Task: estimate the LDA result for Ti₃Ru [Pm3̄n, cubic].
Answer: volume 14.7 Å³/atom